Simulation summary

Task: estimate the r2SCAN result for a neutral Sn vacancy (next to 6 Mg and 6 Sn) in MgSn2 [R32] (24-atom cell) (remark: doubtful).
Answer: N(E) within ~0.4 eV of E_F 0.464 states/eV per atom